{"compound": "CoTaLa", "space_group": "No. 129", "method": "r²SCAN", "lanthanum 5d density of states at the Fermi energy per eV per lanthanum atom": 0.75, "lanthanum 4f density of states at the Fermi energy per eV per lanthanum atom": 0.10, "tantalum 5d density of states at the Fermi energy per eV per tantalum atom": 0.65, "cobalt 3d density of states at the Fermi energy per eV per cobalt atom": 0.41}
{"compound": "VNiTaS₄", "space_group": "No. 74", "method": "r²SCAN", "nickel 3d density of states at the Fermi energy per eV per nickel atom": 0.71, "tantalum 5d density of states at the Fermi energy per eV per tantalum atom": 0.44, "vanadium 3d density of states at the Fermi energy per eV per vanadium atom": 0.43, "sulfur 3p density of states at the Fermi energy per eV per sulfur atom": 0.11}
{"compound": "BaBr₃", "space_group": "No. 11", "method": "r²SCAN+rVV10", "barium 5d density of states at the Fermi energy per eV per barium atom": 0.004, "bromine 4p density of states at the Fermi energy per eV per bromine atom": 0.14}
{"compound": "ZrCu4In", "space_group": "F-43m", "method": "r²SCAN", "zirconium 4d density of states at the Fermi energy per eV per zirconium atom": 1.72, "copper 3d density of states at the Fermi energy per eV per copper atom": 0.12, "indium 5s density of states at the Fermi energy per eV per indium atom": 0.020, "indium 5p density of states at the Fermi energy per eV per indium atom": 0.13}